Calculated properties

rVV10 gives MoOBr2I2 (C2/m) (+1.5% biaxial strain in the (001) plane) a lowest optical phonon at the zone centre (negative if imaginary) of -139.7 cm⁻¹.